Computed values

tetragonal AuH5Rb2 (I4mm) by HISS+SOC => calculated E_g (direct) 2.913 eV